Computed values

[r2SCAN+U] YVSbO6 [Cc]: modulus of rigidity (G) = 73.6 GPa, E-modulus = 191 GPa, Poisson's coefficient ν = 0.30, crystallographic density D_x = 5.34 g/cc, bulk modulus = 153 GPa, universal anisotropy index (5G_V/G_R + K_V/K_R − 6) = 0.59
[HSE06] monoclinic ZrSc3O6 [P2_1/m, monoclinic]: theoretical energy gap = 0.00 eV